[rVV10] Fe2Ga2S5 in P-3m1, #164, -1.2% uniaxial strain along [11-20] (remark: not the ground state): net moment = 0.81 μB per atom
[MS-PBEl] V3In in Pm-3n, #223, on the lattice of Ta3In: net moment = 0.55 μB per atom
[MVS] LuMn2Si2 in I4/mmm, #139: net moment = 0.90 μB per atom
[HSE03] LaBiRuAlO6 in R3, #146: net moment = 0.10 μB per atom
[DFT (PBEsol)] ReRhCoSi in F-43m, #216, on the lattice of MnRhCoSi: net moment = 0.29 μB per atom
[OFR2] Ta3FeRh2 in P4/mmm, on the lattice of Hf3FeRh2: net moment = 0.23 μB per atom
[r2SCAN meta-GGA] AgLaCoAl2 in P4/mmm, #123, on the lattice of MgLaCoAl2: net moment = 0.20 μB per atom
[HSE06 hybrid DFT] MnAgGa in P6_3/mmc, #194: net moment = 1.43 μB per atom
[r2SCAN meta-GGA] Pb2CrO4 in I4/mmm: net moment = 0.29 μB per atom
[r2SCAN+SOC] ScZrRuCo in F-43m, #216, on the lattice of ScZrRuIr: net moment = 0.13 μB per atom
[vdW-DF-cx] monoclinic wolframite-type copper tungstate, +1% biaxial strain in the (010) plane (remark: not the ground state; doubtful: the run may have ended in a false, metastable or unconverged electronic or spin state): net moment = 0.00 μB per atom
[r2SCAN meta-GGA] CoNiCu4 in P2/m, #10: net moment = 0.38 μB per atom